Task: estimate the PET-MAD-S 1.6 (machine-learned potential) result for Cd substituting for Mg in MgRuSn4 [I4/mcm] (1 in 4).
Answer: energy of substitution 0.9 eV

Task: estimate the PBE result for ZrTiN2 [R-3m, No. 166].
Answer: calculated bandgap energy 0.0 eV

Q: What does EAM (force field) give for the (10-10) surface of W2Ta [P-3m1] (15.8 Å film)?
A: The surface formation energy is 2.8 J m-2.

Task: estimate the PBEsol result for a (110)-oriented surface of Co2PtNiAl4 [P4/mmm, No. 123] (8.0 Å film).
Answer: N(E) within ~0.2 eV of EF 0.667 states/eV per atom

Task: estimate the PBEsol result for cobalt [Fm-3m, No. 225].
Answer: cell parameter a 3.479 Å, mass per unit volume 9.294 g/cm3, average nearest-neighbour interatomic distance 2.460 Å and minimum interatomic distance 2.460 Å
As measured, it has a = 3.545 Å (fcc, bulk) and a density of 8.8 g/cm³ (fcc, 298 K).

Task: estimate the PBE result for a two-dimensional (2D) nanosheet of Sn4SeS3 [Pm, No. 6] (1 layer).
Answer: average electron effective mass 0.19 m_e

Q: What does PBE+D3(BJ) give for Bi substituting for Se (site 2 of 4) in WMoSe4 [P-3m1] (1 in 24)?
A: The cell parameter a is 3.281 Å, the cell length c is 25.78 Å, the mean distance between the dopant and its 3 nearest neighbours is 2.881 Å and the relative change in mean atomic volume is 1.121 %.

Task: estimate the PBE result for C substituting for N (C_N) (next to 2 Ge and 1 Si) in Ge3Si3N8 [R3, No. 146] (1 in 16).
Answer: cell spin magnetic moment 1 μ_B and maximum site-projected spin moment 0.819 μ_B

Task: estimate the MS2 result for a (100)-oriented surface of sodium tantalate [Cmcm, No. 63] (10.8 Å film).
Answer: IP 7.2 eV

Q: What does r2SCAN+D4 give for HgZn5S4Se2 [Cm, No. 8] (remark: doubtful: it includes the strain energy of another functional's geometry)?
A: The enthalpy of formation is -0.8 eV per atom.

Task: estimate the LDA result for a (010)-oriented surface of FeCo2Pt [C2/m, No. 12] (6.4 Å film).
Answer: magnetic moment per atom 1.6 Bohr magnetons per atom

Q: What does rSCAN give for the (100) surface of rutile GeO2 [P42/mnm] (11.1 Å film) (remark: doubtful: it includes the strain energy of another functional's geometry)?
A: The surface formation energy is 1.2 J m-2.